With r²SCAN, we obtain for an O atom (bonded to 2 In and 2 Ga; 3.98 Å from the defect) at interstitial H (charge -1; as a hydroxyl; nearest metals Ga at 2.4 Å, Zn at 2.6 Å, In at 2.8 Å, Ga at 3.1 Å and Zn at 3.3 Å) in InGaZnO₄ in the amorphous phase (remark: such values missed their lab check; a learned potential made the glass; metals trap two of the electrons, and in HSE06 such forms are almost never as stable as charge +1; includes a lasting rearrangement of the glass) a ¹⁷O C_Q of -1.59 MHz and a η (EFG) of 0.36.